DFT results

Crystal  Symmetry  Theory  Remark  Result
Ge2HfNbTaZr  C2/c, No. 15  DFT-HSE06  -  theoretical Eg 0.00 eV
Br3CaPZn2  Pm, No. 6  DFT (LDA)  without LO-TO splitting  maximum zone-center phonon frequency (no LO-TO splitting) 376 cm-1